Simulation summary

[r2SCAN] Sc2ZnSn (P4/mmm): interband ε2 at 0.5 eV = 30, interband ε2 at 0.75 eV = 20, interband ε2 at 1 eV = 25, interband ε2 at 1.25 eV = 22, interband ε2 at 1.5 eV = 17, interband ε2 at 2 eV = 13
[r2SCAN] MnCo (No. 166): interband ε2 at 0.5 eV = 58, interband ε2 at 0.75 eV = 60, interband ε2 at 1 eV = 57, interband ε2 at 1.25 eV = 31, interband ε2 at 1.5 eV = 26, interband ε2 at 2 eV = 21
[r2SCAN] Pd₃Cu₂Ag₃ (No. 71): interband ε2 at 3 eV = 9.5, interband ε2 at 5 eV = 4.8
[r2SCAN] Mg₂Pd₃Au (No. 65): interband ε2 at 3 eV = 9.1, interband ε2 at 5 eV = 5.0
[r2SCAN] Ir₂PdZn₈ (No. 71): interband ε2 at 0.5 eV = 77, interband ε2 at 0.75 eV = 39, interband ε2 at 1 eV = 34, interband ε2 at 1.25 eV = 26, interband ε2 at 1.5 eV = 25, interband ε2 at 2 eV = 18
[r2SCAN] Y3Sc3IrSi2 (P-62m): interband ε2 at 3 eV = 11, interband ε2 at 5 eV = 7.2
[r2SCAN] Ba₆Ag₅Bi (No. 71): interband ε2 at 3 eV = 8.6, interband ε2 at 5 eV = 5.0
[r2SCAN] NiPdAl₂ (No. 123): interband ε2 at 0.5 eV = 17, interband ε2 at 0.75 eV = 7.5, interband ε2 at 1 eV = 6.6, interband ε2 at 1.25 eV = 3.2, interband ε2 at 1.5 eV = 2.5, interband ε2 at 2 eV = 4.2
[r2SCAN] Nb₃V₃Rh₂ (No. 155): interband ε2 at 0.5 eV = 113, interband ε2 at 0.75 eV = 87, interband ε2 at 1 eV = 60, interband ε2 at 1.25 eV = 56, interband ε2 at 1.5 eV = 56, interband ε2 at 2 eV = 42
[r2SCAN] V₂AlC (No. 160): interband ε2 at 3 eV = 16, interband ε2 at 5 eV = 14
[r2SCAN] ZrMnPt₆ (No. 123): interband ε2 at 0.5 eV = 32, interband ε2 at 0.75 eV = 32, interband ε2 at 1 eV = 28, interband ε2 at 1.25 eV = 28, interband ε2 at 1.5 eV = 27, interband ε2 at 2 eV = 34
[r2SCAN] CaYAg₃ (No. 63): interband ε2 at 3 eV = 4.2, interband ε2 at 5 eV = 4.5